First-principles data

Crystal, Space group, Case, Method, Remark, Result
amorphous In-Zn-O with In:Zn = 1:5, -, "O atom (bonded to 1 In and 3 Zn at 2.02 to 2.23 Å), undefected host, quenched structure no. 3", r2SCAN with semicore states, such values missed their lab check; a learned potential made the glass, NQCC C_Q for ¹⁷O 2.62 MHz
tetragonal Hf1 O2, P4_2/nmc, Co interstitial, r2SCAN with HSE06 band edges, a lower state may be missing; such peaks were too low in GaN, luminescence peak if a centre of charge +2 captures an electron radiatively 2.18 eV
AlN(10-10) fully covered with Al–NH2 and N–H groups (one adsorbate per top-layer Al or N), -, "band of the Al-N stretch of NH2 bonded to Al (one mode per cell) at the reacting site after the step N-H* + Hf(NEtMe)4 → N-Hf(NEtMe)3* + HNEtMe, lateral cell size 0.9 nm²", rev-vdW-DF2, the product may have lower forms, ω_harm 702 cm⁻¹
arsenic vacancy near the interface of (110)-oriented In0.5Ga0.5As with Al2O3, -, "at 3.1 Å into In0.5Ga0.5As off interface 1, the In0.5Ga0.5As (110) upper face bordering Al2O3, with bonds to 2 Ga and 2 In", DFT-HSE06, one site in one model; a metastable level; this method missed its lab check; includes rebonding, "vertical charge transition level above the In0.5Ga0.5As VBM (charge +3 → +2) 0.65 eV; reorganisation energy released in charge state +2 after vertical charge transition from +3 0.64 eV; vertical charge transition level above the In0.5Ga0.5As VBM (charge +2 → +3) -0.45 eV; reorganisation energy released in charge state +3 after vertical charge transition from +2 0.46 eV; offset ΔQ of the potential energy minima in the configuration coordinate diagram, +3/+2 8.6 amu^½ Å"
reaction of SiF4 with PH3 to form PH2SiF3 and HF in the gas phase, -, -, ωB97M-V//ωB97X-D3(BJ), this method missed its lab check on activation energies, "Δ‡H at 298 K (singlet PES, referenced to separated reactants) 236.0 kJ mol⁻¹"
tetragonal MoSi2(110)/bcc Ta(110) coincidence interface with Sb substituting for Si, -, "A = 1.06 nm² per solute, coincidence lattice of 3:7 surface meshes, azimuthal rotation 24.7°, Ta strained by 1.4% and -3.1%", DFT-r2SCAN, "not checked against measurements; an idealized interface, with no sites tried inside the Ta", min E_seg vs. substitutional solute in bulk MoSi2 (E_seg < 0: segregation favored) -0.42 eV
single niobium adatom at a close-packed step of Rh(100), -, -, transition-state theory on PBEsol, the same calculation in r2SCAN+rVV10 missed its lab check on barriers, per-path rate constant for interlayer hopping down the step at 25 °C 2e-19 s⁻¹; per-path rate constant for interlayer hopping down the step at 100 °C 3.4e-13 s⁻¹; per-path rate constant for interlayer hopping down the step at 250 °C 4.4e-06 s⁻¹; per-path rate constant for interlayer hopping down the step at 400 °C 0.039 s⁻¹
near-interface Ge dangling-bond defect backed by one Ge and two Si at SiO2 on relaxed Si0.5Ge0.5(001), -, "0.9 Å into the Si0.5Ge0.5 from interface 1, total charge 0, reaction: Ge-H + H2O → Ge-OH + H2", r2SCAN+rVV10, one path at one site in one model; not checked against measurements, "forward energy barrier 2.18 eV; reverse energy barrier 0.87 eV; energy difference between final and initial states, E_f − E_i 1.31 eV"
(0001) face of beta-Si3N4 carrying 6.0 NH2 sites and 6.0 NH sites per nm², -, "band of the symmetric N-H stretch of hydrogen-bonded NH2 bonded to Ru and Si (one mode per cell) at the reacting site after the step Ru(dmbd)(CO)3 → Ru(dmbd)(CO)2* + CO (dmbd = 2,3-dimethylbutadiene), lateral cell size 1.5 nm²", rev-vdW-DF2, such values missed their lab check in r2SCAN+rVV10; the product may have lower forms, ω_harm 3263 cm⁻¹
(101) surface of α-cristobalite SiO2 with a single-silanol density of 4.9 nm⁻², -, "N atom (in F4H3N2W; bonded to 2 H, N and W) of the adsorbed product of the step O-WF5* + N2H4 → O-WF4(NHNH2)* + HF (earlier: WF6 binds at O-H and loses F as HF), surface concentration Γ = 0.61 nm⁻²", r2SCAN on r2SCAN+rVV10 geometries, the product may have lower forms, "ground-state q_Bader(N) -0.79 e; Q_Bader of N (final state, incl. core-hole charge) -1.00 e; adsorbate's uptake of Bader electrons in response to core ionisation (overstates the charge transfer) 0.14"
bare Al(111) surface, -, "N atom (in N2, which has no bond to the surface; bonded to N; one of 2 alike) of reacted N2O (split into N2 (with no bond to the surface) and O (on Al)), surface concentration Γ = 0.91 nm⁻²", r2SCAN+rVV10, other products may be lower, d_N-N 1.09 angstrom; height relative to the topmost heavy atom of the surface before adsorption 3.7 angstrom
CO2 dissociation to CO + O on Ir(211) with 9.1 preadsorbed CO per nm², -, simulation cell of 1.09 nm² in the surface plane, optB88-vdW//rev-vdW-DF2, the same calculation in rev-vdW-DF2 missed its lab check on clean surfaces' barriers, E_a from the adsorbed reactant 1.16 eV; reverse E_a relative to isolated adsorbed products 0.74 eV; saddle-point energy with respect to the gaseous reactant 0.87 eV
transition state of the gas-phase silylation YCp3 + SiH4 → Y(SiH3)Cp2 + CpH, -, reaction path with 2S+1 = 1, ωB97X-D3(BJ), -, breaking Y–C bond length 2.74 angstrom; Y-C Mayer bond order (breaking bond) 0.94; breaking H–Si bond length 2.00 angstrom; H-Si Mayer bond order (breaking bond) 0.29; incipient Y–Si bond distance 2.91 angstrom; MBO of the forming Y–Si bond 0.57
monoclinic ZrO2, P2_1/c, "Ti-Y pair (Ti_{Zr}–Y_{Zr}), charge 0, spin 1/2, about C1 symmetry, nucleus: Ti with 6 O at 1.85 to 2.14 Å, part of the defect, 2.85 Å from the atom with the most spin", PBEsol on HSE06 geometries, "not checked against measurements; a lower, rearranged state exists", nuclear quadrupole coupling constant C_Q of ⁴⁷Ti -14.0 MHz
HfZrO4, Pc, "Ga on Hf's site next to a vacancy of O, on the O site with 2 Hf + 1 Zr neighbours at a mean 2.11 Å, net spin 0 μB at charge -1 and 1 μB at charge -2", DFT-r2SCAN, such values missed their lab check, "Franck–Condon shift d_FC in charge state -1, from the geometry of charge state -2 0.84 eV; Huang-Rhys parameter for charge state -1, from the relaxed geometry of charge state -2 29; 1D effective phonon energy ħΩ, charge -1, -1/-2 CCD 21 meV; 1D effective phonon energy ħΩ, charge -2, -1/-2 CCD 19 meV"
InGaZnO4, P2/m, "vanadium (V, which isn't a vacancy) on Ga's site, Ga and Zn ordered in rows, charge 0, spin 1, about Cs symmetry, nucleus: Zn with 4 O at 1.98 to 2.00 Å, 3.18 Å from the atom with the most spin, mean of 2 alike", r2SCAN on HSE06 geometries, -, ⁶⁷Zn electric quadrupole coupling e²qQ/h -5.67 MHz; spin density integrated over the atom's Voronoi cell 0.004 electrons
cubic Co1 Si1, P2_13, "freestanding 0.66-nm-thick (100)-oriented thin film, thickness: 12 atomic layers, both terminations: Co/Si, cut 0.87 Å above the next Co/Si layer, top-face adsorbate: Cl (ordered, 5.2 atoms/nm²), T: 300 K, current: in-plane <100> axis of higher conductance, projection: atomic spheres", DFT-r2SCAN, "a lower magnetic state may have been missed; magnetic here, unlike the bulk, perhaps spuriously; functionals differ widely on its moments; very sensitive to the Fermi level", "ballistic conductance projected onto the Cl adsorbate, normalized to the total 1.0 %; ballistic conductance projected onto layer 1 from the top (Co), normalised to the total 19.7 %; ballistic conductance projected onto layer 2 from the top (Si), normalised to the total 0.7 %; ballistic conductance projected onto layer 3 from the top (Si), normalised to the total 1.2 %; ballistic conductance projected onto layer 4 from the top (Co), normalised to the total 9.6 %; ballistic conductance projected onto layer 5 from the top (Co), normalised to the total 9.8 %"
Sr/Hf co-substituted wurtzite AlN with cation-site fractions of 4.17% Sr and 4.17% Hf, -, "fully relaxed, one Al44Sr2Hf2N48 SQS, lowest unconstrained polarization switching pathway found for 48 f.u.", DFT (LDA), not checked against measurements, polarization switching barrier 78.6 meV per formula unit
zinc-blende GaAs, F-43m, "Si on Ga's site next to a vacancy of Ga, charge -1, spin 1/2, about C1 symmetry, nucleus: Ga with 4 As at 2.45 to 2.48 Å, 2.45 Å from the atom with the most spin", DFT-HSE06, the isotropic part lacks core polarization, ⁶⁹Ga A-tensor eigenvalue of least magnitude -30.7 MHz; middle principal value of A(⁶⁹Ga) by magnitude -43.7 MHz; gallium-69 hyperfine parameter along the principal axis of strongest coupling -47.0 MHz
amorphous In-Zn-O with In:Zn = 1:2, -, "In atom (with a share of the trapped electrons; neighbours O at 2.08, 2.19 and 2.26 Å; nearest metal Zn at 2.62 Å; 3.16 Å from the defect) at interstitial H (charge -1; as a hydroxyl; nearest metals Zn at 2.4 Å, Zn at 2.5 Å, Zn at 2.5 Å, Zn at 2.5 Å and In at 3.1 Å)", r2SCAN ΔSCF, "not checked against measurements; a learned potential made the glass; it may ionize in a larger cell; metals trap two of the electrons, and in HSE06 such forms are almost never as stable as charge +1; includes a lasting rearrangement of the glass; without the cell's charged background, about 0.2 eV higher per unit of positive charge", ΔE_B(In 3d) with respect to the pristine-film In average -0.49 eV
NiCl* on NiSi2(111) (Si-terminated) with 7.8 H per nm² pre-adsorbed, -, simulation cell of 1.15 nm² in the surface plane, RPBE//rev-vdW-DF2, the same calculation in rev-vdW-DF2 missed its lab check on clean surfaces; an adsorbed state may be short-lived, "reaction energy of formation from solid nickel, gaseous HCl and gaseous H2 -0.27 eV; change in adsorption energy relative to the clean surface (positive = weaker binding) 0.88 eV"
bixbyite In2O3, -, "Be atom occupying an In lattice site, charge 0, spin 1/2, on the In site with 6 O at a mean 2.19 Å, about C1 symmetry, nucleus: In with 6 O at 2.18 to 2.20 Å, 3.7 Å from the atom with the most spin", r2SCAN on HSE06 geometries, "a lower, rearranged state exists", quadrupolar coupling constant C_Q of ¹¹⁵In 142 MHz; spin density integrated over the atom's Voronoi cell -0.002 electrons
monoclinic Ga2O3, -, "Li atom occupying a Ga lattice site, charge +1, spin 3/2, on the Ga site with 4 O at a mean 1.84 Å, about Cs symmetry, nucleus: Ga with 6 O at 1.93 to 2.06 Å, 4.39 Å from the atom with the most spin, mean of 2 alike", r2SCAN on HSE06 geometries, the ground state is unsure, spin density integrated over the atom's Voronoi cell -0.007 electrons
perovskite BaZrO3 with 1 Mg for Zr and 2 Nb for Zr in 8 formula units, -, "lowest arrangement found, stress-free, space group P4/m, pseudocubic axes a ≤ b ≤ c", PBEsol on r2SCAN+rVV10 geometries, this method missed its lab check; its symmetry isn't settled, electronic dielectric constant along a 5.00; b-axis optical permittivity 5.00; high-frequency relative permittivity parallel to the c axis 5.00
reaction SiH3Cl* → SiH3* + Cl* on Si-terminated IrSi(011) (axes b < a < c) precovered with 19.1 Ir per nm², -, simulation cell of 1.57 nm² in the surface plane, RPBE//rev-vdW-DF2, "the path may rise further; only an estimate, as no saddle converged; a reactant or product has no intact minimum; further bonds break past the saddle", saddle-point energy with respect to the gaseous reactant 0.37 eV
amorphous In-Ga-O with In:Ga = 3:1, -, "O atom (bonded to 3 In and 1 Ga; 3.78 Å from the defect) at an O vacancy holding two H (charge 0; as two H on metals; the missing O was bonded to 3 In and 1 Ga; nearest metals In at 2.1 Å, Ga at 2.2 Å, In at 2.3 Å, In at 2.4 Å and In at 3.3 Å)", HSE06 on r2SCAN geometries, such values missed their lab check; a learned potential made the glass, NQCC C_Q for ¹⁷O 1.77 MHz
Al–N(CH3)2 bond cleavage in Al(N(CH3)2)* to give Al* + N(CH3)2* on the Al-terminated (100) surface of NiAl, -, -, rev-vdW-DF2, this method missed its lab check, E_a from the adsorbed reactant 0.80 eV
HfO2/SiO2 on Si0.75Ge0.25(001) strained to Si, -, O atom (bonded to 2 Si at 1.61 to 1.63 Å with an angle of 143°; 4.8 Å from the defect's centre; 1.1 Å into the amorphous SiO2 from the Si0.75Ge0.25/SiO2 interface at the channel's upper face) at a Si vacancy with added 3 H (charge 0; spin moment 1 μB; 2.9 Å into the Si0.75Ge0.25 from the Si0.75Ge0.25/SiO2 interface at the channel's upper face) in a stack, r2SCAN ΔSCF on HSE06 geometries, atoms' shifts narrowly missed their lab check; one small model of the interface; the alloy is an ordered stand-in; the mean of any spin-split line, O 1s binding energy shift with respect to the average peak position within the amorphous SiO2 on top of the channel without the defect -0.50 eV
electrode reaction [Ru(C6H5O7)(H2O)3](aq) + e⁻ → [Ru(C6H5O7)(H2O)3]⁻(aq), -, "ligand, in any protonation state: citrate", r2SCAN-D4/SMD//B3LYP-D4 with 12 explicit outer waters, the method's mean absolute error on like measurements is 0.30 V; a structure keeps a stray imaginary mode, standard-state reduction potential referenced to SHE -0.66 V
"acetylacetone (enol) adsorbed on hydroxylated α-Al2O3(0001), with 5.1 terminal OH and 5.1 bridging OH per nm²", -, molecularly adsorbed at 0.73 per nm², RPBE-D3//r2SCAN+rVV10, not checked against measurements; a bond of the surface opens, "electronic adsorption energy ΔE_ads, exothermic negative -1.17 eV"
amorphous Ga-Zn oxide (Ga:Zn = 1:2), -, "Zn atom (bonded to 4 O; 3.93 Å from the defect) at an O vacancy holding one H (charge +1; as H on metal; the missing O was bonded to 1 Ga and 2 Zn; nearest metals Ga at 1.7 Å, Zn at 1.9 Å, Zn at 3.3 Å, Zn at 3.3 Å and Ga at 3.3 Å)", DFT-r2SCAN, such values missed their lab check; a learned potential made the glass, ⁶⁷Zn quadrupolar coupling constant C_Q 19.7 MHz; η (EFG) 0.13
reaction Co(Me-amd)2* → Co(Me-amd)* + Me-amd* on Si-terminated CoSi2(111) precovered with 8.1 H per nm², -, "1.49 nm² cell, Me-amd: N,N'-dimethylacetamidinate", harmonic transition-state theory on r2SCAN+rVV10//rev-vdW-DF2, "the same calculation in rev-vdW-DF2 missed its lab check on clean surfaces' barriers; it may split as it lands; the layer has a lower arrangement that the search missed; the saddle has no imaginary mode on a rigid slab; may be too fast, as any rise to the separated fragments isn't counted; may be bound too weakly, as this method favours another spin", log10 of the forward rate coefficient in s⁻¹ at 200 °C 7.2; log10 of the forward rate coefficient in s⁻¹ at 300 °C 8.0; log10 of the forward rate coefficient in s⁻¹ at 400 °C 8.6